Computed values

[PBEsol] Mg2GeSiN4 (space group Pc), neutral Si_Ge, 32-atom cell, from the pure elements: formation energy = -2.26 eV
[rSCAN] ordered AlP0.5As0.5 (space group R3m), neutral V_Al (next to 1 As and 3 P), under -1% of biaxial strain in the (0001) plane ({111} on the underlying cubic axes), 28-atom cell, from the pure elements (remark: doubtful: it includes the strain energy of another functional's geometry): formation energy = 5.53 eV
[PBE] Ti2CN (space group R-3m), neutral V_Ti (next to 6 C), 32-atom cell, from the pure elements: formation energy = 7.58 eV
[PBEsol] ordered Cs0.5K0.5F (space group P4/mmm), neutral V_K, 32-atom cell, from the pure elements: formation energy = 4.80 eV
[revTPSS] ordered AlSb0.5P0.5 (space group P-4m2), neutral V_P, 32-atom cell, from the pure elements (remark: doubtful: it includes the strain energy of another functional's geometry): formation energy = 3.79 eV
[PBEsol] In4YGaAl6N12 (space group P1), neutral V_N (site 2 of 12), 24-atom cell, from the pure elements: formation energy = 3.71 eV
[r²SCAN+rVV10] TaWMo2S8 (space group Pmm2), neutral Ta_Mo (site 1 of 2), 24-atom cell, from the pure elements: formation energy = -0.50 eV
[PBE] α-Ta2C (space group P-3m1), neutral Ta interstitial, 27-atom cell, C-rich (remark: doubtful: it includes the strain energy of another functional's geometry): formation energy = 11.07 eV
[PBEsol] Na6PBi (space group P-6m2), neutral Na vacancy (11-fold site), 24-atom cell, from the pure elements: formation energy = 1.00 eV
[PBEsol] CuAuSn (space group I4/mmm), neutral V_Au, 30-atom cell, from the pure elements: formation energy = 0.97 eV
[RPBE] Ga2AlPAs2 (space group I-4m2), neutral V_Ga, under +2% of biaxial strain in the (001) plane (on the ordered crystal's own axes), 30-atom cell, from the pure elements (remark: doubtful: it includes the strain energy of another functional's geometry): formation energy = 3.81 eV
[SCAN] dhcp aluminum (space group P6_3/mmc), neutral V_Al (site 2 of 2), 36-atom cell, from the pure elements (remark: doubtful: it includes the strain energy of another functional's geometry): formation energy = 0.81 eV
[PBEsol] barium chloride (space group Pnma), neutral V_Cl (3-fold site), 24-atom cell, Cl-rich: formation energy = 4.40 eV
[PBEsol] Sn2SiGeO8 (space group Immm), neutral Si_Sn, 24-atom cell, from the pure elements: formation energy = -2.14 eV
[TPSS] In4P2AsSb (space group Pm), neutral Sb_As, 32-atom cell, from the pure elements (remark: doubtful: it includes the strain energy of another functional's geometry): formation energy = 0.58 eV
[PBEsol] InGaAl2P4 (space group P3m1), neutral In-on-P antisite (next to 3 Ga and 1 In), 32-atom cell, from the pure elements: formation energy = 2.40 eV